Computed values

At the B3LYP-D4/C-PCM level, the fourth transition state in the aqueous cleavage of the Si-N bond of Si(NH2)2(OH)-NHSiH3 (a cluster model of silicon nitride) by water (helped by H3PO4) (3 further explicit waters, etchant at 1 mol/L, associative path; at this point: H transfer) shows a Si-N distance (bond to the leaving group) of 1.819 Å and a magnitude of the imaginary frequency of 688 cm-1.